Computed values

[r²SCAN+U] Eu5Si3 [I4/mcm]: Curie-Weiss temperature θCW = 61 K
[r²SCAN+U] K2EuGeSe5 [P21/c]: Curie-Weiss temperature θCW = -0.94 K